DFT results

monoclinic cadmium hafnium oxide (Cd2HfO4) in #12, +2.25% equibiaxial strain in (001) by MS-PBEl → computed energy band gap 1.8 eV
beta-MoB in #63 by HSEsol → computed energy band gap 0.0 eV; vs lab value: band gap = 0 eV (β, metallic, no gap)